Simulation summary

## kesterite copper magnesium tin selenide, wavelength: 230
HSE06 with independent particles results
optical absorption coefficient at 230 nm (HSE06 bands): 72.86 per μm
electronic dielectric constant ε_∞ (HSE06, IPA): 7.00